{"compound": "bare β-Si3N4(0001)", "system": "surface Si atom (bonded to 4 N; 0.6 Å below the adsorbate-free surface's top heavy atom) beside reacted WF6 (split into F4W (on N and Si) and 2 × F (on Si)), coverage 0.67 per nm²", "method": "r2SCAN+rVV10", "remark": "the surface is metastable, as it has a lower form; other products may be lower", "d_min(Si–N) [Å]": 1.69, "d_max(Si–N) [Å]": 1.91}
{"compound": "non-crystalline InGaZnO4", "system": "O atom (bonded to 3 In and 1 Ga; 2.89 Å from the defect) at an O vacancy holding one H (charge +1; as H on metal; the missing O was bonded to 1 In and 3 Ga; nearest metals Ga at 2.0 Å, Ga at 2.3 Å, Ga at 2.4 Å, In at 2.5 Å and Ga at 3.7 Å)", "method": "DFT-r2SCAN", "remark": "not checked against measurements; a learned potential made the glass; without the cell's charged background, about 0.2 eV higher per unit of positive charge; with the core hole its sign may differ", "initial-state chemical shift of the O 1s binding energy from its mean in the defect-free film [eV]": 0.49, "initial-state O 1s core-level binding energy shift relative to the same atom in the defect-free structure [eV]": 0.39}
{"compound": "the reaction Ti(CH3CH(CH3)O)4(g) + 2 SiH2Cl2(g) → TiSi2(s) + 4 CH3C(CH3)O(g) + 2 H2(g) + 4 HCl(g)", "method": "ωB97M-V with measured sublimation enthalpies and rev-vdW-DF2's formation energy of the solid", "remark": "this method missed its lab check", "reaction enthalpy at 298 K [eV]": 7.22}
{"compound": "sulfur at the Σ7 (321)[-111] symmetric tilt grain boundary in fcc iridium", "system": "replacing iridium 0.5 Å from the grain-boundary plane, one solute atom for every 0.83 nm²", "method": "DFT-r2SCAN", "remark": "this method missed its lab check", "energy of the segregated solute minus that of the solute on a substitutional site in bulk Ir [eV]": -1.40}
{"compound": "zinc telluride ZnTe", "space_group": "F-43m", "system": "substitutional Mg on the Zn site at the (111) intrinsic stacking fault, in the q = 0 charge state", "method": "DFT-r2SCAN", "QTAIM charge of Mg in the site adjacent to the fault plane [e]": 1.60, "nearest-neighbour distance of Mg at the site closest to the fault plane [Å]": 2.761, "QTAIM charge of Mg at a site remote from the fault [e]": 1.60, "Mg nearest-neighbour distance far from the fault plane [Å]": 2.756, "ΔV_rel at a site remote from the fault plane [Å3]": 10.0}
{"compound": "bare NiSi (010) substrate (Pnma axes, b < a, c)", "system": "Si atom (in SiH2; bonded to 2 H, and to 2 Ni of the surface; one of 2 alike) of reacted Si2H6 (split into H4Si2 (on Ni) and 2 × H (on Si)), surface coverage 0.89 nm⁻²", "method": "r2SCAN on r2SCAN+rVV10 geometries", "remark": "the thin slab distorts; the surface is metastable, as it has a lower form; other products may be lower", "ground-state q_Bader(Si) [e]": 1.50, "q_Bader(Si) with the core hole (hole charge included) [e]": 0.51, "ΔN_Bader of the adsorbate (core-hole state minus ground state, overestimates charge transfer)": 1.21}
{"compound": "Si", "system": "substitutional Be impurity (BeSi), charge -1, spin 1/2, about C3v symmetry, nucleus: Si with 4 Si at 2.36 to 2.37 Å, 3.93 Å from the atom with the most spin, mean of 3 alike", "method": "DD-PBE0 on HSE06 geometries", "remark": "probably depends on the cell's size; the isotropic part lacks core polarization", "isotropic HFCC of ²⁹Si [MHz]": -6.08, "anisotropic ²⁹Si hyperfine constant b (A∥ = a + 2b) [MHz]": -3.77}
{"compound": "Sr-site co-doped Ruddlesden-Popper Sr2TiO4 (2 La + 2 Na per 4-formula-unit cell)", "system": "lowest arrangement found, stress-free, space group Cmm2", "method": "r2SCAN+rVV10", "remark": "not checked against measurements", "fractional contribution of oxygen to the valence band edge": 0.93, "Ti contribution to the conduction band minimum": 0.95}